Calculations on gamma-germanium nitride (space group Fd-3m, No. 227) with r2SCAN+rVV10 yield an energy of formation of -0.15 eV/atom. When Ge3N4 (phase not stated) is measured, the formation enthalpy is -61.9 kJ/mol, or -0.0917 eV/atom (298 K). Calculations on tetragonal ZnSb2O4 (zinc antimonite) (space group P42/mbc, No. 135) with r2SCAN+rVV10 yield an energy of formation of -1.52 eV/atom.